{"formula": "amorphous InGaZnO4", "case": "O atom (bonded to 1 In, 1 Ga and 2 Zn; to 1 In, 1 Ga and 1 Zn without the defect; 3.44 Å from the defect) at an O vacancy (charge 0; the missing O was bonded to 3 In and 1 Zn; nearest metals Zn at 1.6 Å, In at 2.0 Å, In at 2.3 Å, In at 2.5 Å and Zn at 3.0 Å)", "xc": "r2SCAN meta-GGA", "remark": "such values missed their lab check; a learned potential made the glass", "nuclear quadrupole coupling constant C_Q of ¹⁷O [MHz]": 3.14, "η_Q": 0.74}